Simulation summary

1. amorphous Si₂N₂O functionalized with NH₂ at 1.7/nm², OH at 3.4/nm² and NH at 3.4/nm², PCl3 adsorbed, 1.18 nm² periodic slab model: transition-state theory on r²SCAN+rVV10 (remark: not checked against measurements; one patch of a glass that a learned potential made; the slab has a lower form) Arrhenius activation energy of molecular desorption (250 °C) 0.42 eV, log10 of the prefactor of molecular desorption in s⁻¹ (250 °C) 16.1, log10 of the rate constant of molecular desorption in s⁻¹ (150 °C) 11.0, log10 of the rate constant of molecular desorption in s⁻¹ (250 °C) 12.0, log10 of the rate constant of molecular desorption in s⁻¹ (350 °C) 12.7, log10 of the rate constant of molecular desorption in s⁻¹ (450 °C) 13.1
2. rutile-based superlattice of TiO₂ and ZrO₂ layered parallel to the (001) plane, 1 and 1 cation planes in turn, stress-free, space group Cmc21: DD-PBE0 on r²SCAN+rVV10 geometries (remark: not checked against measurements) theoretical band gap 4.2 eV
3. monoclinic YAl₃N₄ in No. 8, Ti at the Al position, ordered-alloy cell, site 2a, N coordination number 4, mean interatomic distance to these N atoms 1.95 Å: DD-RSH-CAM (remark: less sure for a partly filled d or f shell; this method missed its lab check) transition level above valence band (+1/0) 3.22 eV, transition level below conduction band (+1/0) 1.05 eV
4. amorphous InGaZnO4 of low density (5.24 g/cm³), O atom (neighbours Ga at 2.00 Å (which has 5 O), Ga at 2.02 Å (4 O), In at 2.25 Å (4 O), In at 2.27 Å (3 O); 3.01 Å from the defect) at an O vacancy holding one H (charge 0; as H on metal; the missing O was bonded to 2 In and 2 Zn; nearest metals In at 1.8 Å, In at 2.2 Å, Zn at 2.3 Å, Zn at 2.5 Å and Ga at 4.0 Å): LAK on r²SCAN geometries (remark: a learned potential made the glass; this form is never the stable one in HSE06) net s spin on the atom (in its PAW sphere) 0.015 electrons, net p spin on the atom (in its PAW sphere) 0.091 electrons
5. reaction Ru(cymene)* → Ru(cyclo[C(C(CH3)2)CHCHC(CH3)CHCH])* + H* on Ru(0001), cymene: p-cymene: harmonic transition-state theory on rev-vdW-DF2 (remark: this method missed its lab check on barriers) log10 of the forward rate constant in s⁻¹ (200 °C) 5.0, log10 of the forward rate constant in s⁻¹ (300 °C) 6.5, log10 of the forward rate constant in s⁻¹ (400 °C) 7.5, log10 of the backward rate constant in s⁻¹ (300 °C, per site at unit coverages) 1.1
6. reaction Rh(PF3)* → Rh* + PF3* on Rh(111) precovered with 3.0 PF3 per nm², periodic surface cell of 1.01 square nanometres: harmonic transition-state theory on rev-vdW-DF2 (remark: this method missed its lab check on clean surfaces' barriers; the layer rearranges into a higher form than its reference, and a lower one may exist; no saddle, and the path may rise further) log10 of the forward rate constant in s⁻¹ (200 °C) 8.1, log10 of the forward rate constant in s⁻¹ (300 °C) 8.8, log10 of the forward rate constant in s⁻¹ (400 °C) 9.3, log10 of the backward rate constant in s⁻¹ (300 °C, per site at unit coverages) 8.0
7. wurtzite GaN in P63mc, Ru on Ga's site, net spin 1 μB at charge +2 and 0 μB at charge +1: HISS (remark: such barriers missed their lab check, and real ones can be far lower) Marcus capture barrier (hole capture at charge +1) 0.00 eV
8. diamond cubic Si in Fd-3m, Re on Si's site, charge 0, spin 1/2, about D2d symmetry, nucleus: Si with 3 Si at 2.36 to 2.37 Å and 1 Re at 2.37 Å, 2.37 Å from the atom with the most spin, mean of 4 alike: PBEsol on HSE06 geometries (remark: another electronic state than HSE06's; not a gapped ground state in this method) net spin on the atom (in its Voronoi cell) 0.002 electrons